Within mBJ, LiFeTiO4 (space group No. 5) is found to have a theoretical largest E_g near the Fermi energy of 2.656 eV and a theoretical gap between the highest occupied and lowest unoccupied levels of 2.656 eV.
Ga2Al2PAs3 (space group P-4m2) was studied in HSE06@PBE, where its theoretical largest E_g near the Fermi energy equals 1.908 eV and its theoretical gap between the highest occupied and lowest unoccupied levels equals 1.908 eV.
Within PBE+D3(BJ), Ga4TeSe2S (space group No. 156) is found to have a theoretical largest E_g near the Fermi energy of 0.350 eV and a theoretical gap between the highest occupied and lowest unoccupied levels of 0.350 eV.
Within PBE, O_N in CuAu-ordered GaAlN2 (space group No. 115) (1 of 16 replaced) is found to have a theoretical largest E_g near the Fermi energy of 2.319 eV and a theoretical gap between the highest occupied and lowest unoccupied levels of 0.000 eV.
Sb_Ge (site 1 of 2) in Ge3Si3N8 (space group No. 5) (1 of 6 replaced) was studied in r²SCAN, where its theoretical largest E_g near the Fermi energy equals 1.356 eV and its theoretical gap between the highest occupied and lowest unoccupied levels equals 0.222 eV.
O_N in willemite-II Si3N4 (O doping level: 12.5%) was studied in r²SCAN, where its theoretical largest E_g near the Fermi energy equals 3.468 eV and its theoretical gap between the highest occupied and lowest unoccupied levels equals 0.000 eV. Experimentally, undoped Si3N4 (amorphous) has a band gap of 5.0 eV (approximate value).
Within PBEsol, InGa3P3As (space group No. 156) is found to have a theoretical largest E_g near the Fermi energy of 0.696 eV and a theoretical gap between the highest occupied and lowest unoccupied levels of 0.696 eV.
Bi_Sb in SbSI (space group No. 62) (1 of 8 replaced) was studied in HSE06@PBE, where its theoretical largest E_g near the Fermi energy equals 2.238 eV and its theoretical gap between the highest occupied and lowest unoccupied levels equals 2.238 eV. As measured, undoped SbSI (paraelectric, Pnma) has an optical gap of 1.95 eV (300 K, optical absorption edge).
Within HSE06@PBE, N_O (next to 1 Ge and 2 Sn) in SnGeO4 (space group No. 65) (1 of 16 replaced) is found to have a theoretical largest E_g near the Fermi energy of 2.394 eV, a theoretical gap between the highest occupied and lowest unoccupied levels of 2.394 eV, a cell spin magnetic moment of 1 μB and a maximum local spin moment of 0.293 μB.
Pb substituting for Sc in Sc2O3 (space group R-3c) (3.57% Pb) was studied in HSE06, where its theoretical largest E_g near the Fermi energy equals 2.657 eV, its theoretical gap between the highest occupied and lowest unoccupied levels equals 1.292 eV, its cell spin magnetic moment equals 1 μB and its maximum local spin moment equals 0.160 μB. In the lab, undoped Sc2O3 (bixbyite, Ia-3) shows a band gap of 6.3 eV.
Within PBEsol, V_O^× (next to 1 Hf and 2 Zr) in HfZrO4 (space group No. 14) (36-site supercell) is found to have a theoretical largest E_g near the Fermi energy of 2.544 eV and a theoretical gap between the highest occupied and lowest unoccupied levels of 0.801 eV.
W4S5Se3 (space group No. 156) was studied in r²SCAN, where its theoretical largest E_g near the Fermi energy equals 0.781 eV and its theoretical gap between the highest occupied and lowest unoccupied levels equals 0.781 eV.